* cubic Mg2Cu3Be (P4332), (221)-oriented surface: r²SCAN surface energy 1.6 J/m2
* orthorhombic DySbO3 (Pnma), (001)-oriented surface: r²SCAN (remark: 4f levels left out) E_vac − E_VBM 5.4 eV
* triclinic Zn9In(CN2)10 (P1), (1-10)-oriented surface: r²SCAN surface energy 0.4 J/m2
* Er3Pt (Pnma): r²SCAN (remark: 4f moments left out; the magnetic order is undecided) net magnetic moment μ 0.1 μ_B/atom
* rock-salt erbium antimonide (Fm-3m): r²SCAN (remark: 4f moments left out) net magnetic moment μ 0.0 μ_B/atom
* Pt5CuGe3 (I-4m2): r²SCAN net magnetic moment μ 0.0 μ_B/atom
* monoclinic MgZnSnIrSbO8 (P21): r²SCAN shear modulus G 43 GPa, elastic modulus 115 GPa
* monoclinic Sc9Bi5O5 (C2/m): r2SCAN+rVV10 shear modulus G 44 GPa, elastic modulus 112 GPa
* tetragonal Mn2FeGaAl2 (P4/mmm), (103)-oriented surface, slab: large: r²SCAN ΔE_H* (r2SCAN) -0.50 eV
* orthorhombic Na2Gd2HfSi3O12 (Ibca), site: Gd1: r2SCAN+U, at the ground state's structure estimated depth of the Ce³⁺ 5d level below the conduction band edge 0.61 eV
* Cs2RuRh3Sb4 (C222): r2SCAN+rVV10 decomposition energy ΔEd (compound minus competing phases) 2 meV/atom, density of states at the Fermi level 0.23 per eV per atom
* Cs6O3Te2 (Pm-3m): r2SCAN+rVV10 mean atomic volume 35 Å^3/atom
* Ti4Tc4Si7 (I4/mmm), (211) surface: r²SCAN surface energy 1.9 J/m2
* tetragonal KSc2Os (P4/nmm): r²SCAN bulk modulus 19 GPa
* monoclinic YBi2SbO6 (P2/c), element: O, temperature: 1200, vacancies: 2: PET-MAD corrected by r2SCAN+U, by classical dynamics log₁₀ of the oxygen self-diffusion coefficient (or its upper limit) from molecular dynamics with a DFT-corrected interatomic potential at 1200 K with 2% of O sites vacant -5.91 cm²/s, log O-ion conductivity (or upper bound) at 1200 K with 2% O vacancies -0.49 log₁₀ of S/cm, activation energy for O diffusion with 2% O vacancies from MD with a DFT-corrected potential 0.80 eV
* monoclinic gadolinium titanium tantalate (P21/c): HSE computed VBM–CBM gap 4.8 eV